Computed values

crystal & space group & system & theory & remark & result \\
\hline
wurtzite AlN & - & $\mathrm{P_{N}}$, net spin moment: 0 μB for charge +2, 1 μB for charge +1, metastable defect configuration for charge +2 & DD-r2SCAN & - & total mass-weighted distortion ΔQ (+2/+1) 6.04 amu^½ Å; largest single-atom relaxation between charge states +2 and +1 0.77 angstrom \\
beta-Si$_{3}$N$_{4}$ & P6$_{3}$/m, no. 176 & $\mathrm{C_{Si}}$, total spin moment of 1 μB in the -1 charge state and 0 μB in the -2 charge state & HISS & one charge is never the lowest (negative U) & total mass-weighted distortion ΔQ (-1/-2) 2.31 amu^½ Å; largest single-atom relaxation between charge states -1 and -2 0.40 angstrom \\
α-quartz SiO$_{2}$ & P3$_{2}$21, no. 154 & ($\mathrm{K_{i}}$–$\mathrm{C_{O}}$) defect complex, total spin moment of 0 μB in the +3 charge state and 1 μB in the +2 charge state & HSE & it has rearranged away from the named sites; the same atoms are lower as another defect; the pair isn't bound at some charges; an unsure charge correction & total mass-weighted distortion ΔQ (+3/+2) 8.48 amu^½ Å; largest single-atom relaxation between charge states +3 and +2 0.72 angstrom \\
O dangling bond (backed by three Hf) near the interface of amorphous HfO$_{2}$ on monolayer WS$_{2}$ & - & within non-crystalline HfO$_{2}$, 1.5 Å from interface no. 2 & HSE06+D3(BJ) & one site in one model; one charge is only metastable; this method missed its lab check & mass-weighted distortion ΔQ (0/-1) 4.2 amu^½ Å \\
bixbyite In$_{2}$O$_{3}$ & Ia$\bar{3}$, no. 206 & ($\mathrm{V_{In}}$–$\mathrm{Sn_{In}}$) defect complex, at In sites with 6 O neighbors (average 2.18 Å) and 6 O neighbors (average 2.19 Å), spin moment 1 μB in the +1 charge state and 0 μB in the 0 charge state & r²SCAN & one charge is never the lowest (negative U) & total mass-weighted distortion ΔQ (+1/0) 3.37 amu^½ Å; largest single-atom relaxation between charge states +1 and 0 0.13 angstrom \\
α-Al$_{2}$O$_{3}$ & R$\bar{3}$c, no. 167 & ($\mathrm{V_{O}}$–$\mathrm{Y_{Al}}$) defect complex, total spin moment of 1 μB in the +3 charge state and 0 μB in the +2 charge state & HISS & - & total mass-weighted distortion ΔQ (+3/+2) 1.77 amu^½ Å; largest single-atom relaxation between charge states +3 and +2 0.18 angstrom \\
h-BN & P6$_{3}$/mmc, no. 194 & $\mathrm{N_{B}}$, total spin moment of 0 μB in the 0 charge state and 1 μB in the -1 charge state & DD-r2SCAN & the same atoms are lower as another defect & total mass-weighted distortion ΔQ (0/-1) 3.36 amu^½ Å; largest single-atom relaxation between charge states 0 and -1 0.63 angstrom \\
near-interface V_O for SiO$_{2}$ on polar 4H-SiC faces, model 3 & - & 1.1 Å inside the amorphous SiO$_{2}$ layer from interface 1, which it forms with the Si face ((0001)) of 4H-SiC, at a site with 2 bonds to Si & HSE & one site in one model; this method missed its lab check & mass-weighted distortion ΔQ (+2/0) 9.7 amu^½ Å \\